Calculated properties

Q: What does r2SCAN give for ZnReSiO2N2 [P-4m2]?
A: The formation energy is -1.20 eV per atom.

Task: estimate the r2SCAN+rVV10 result for CsLiGa2Te2Se2 [P2].
Answer: formation energy -0.86 eV per atom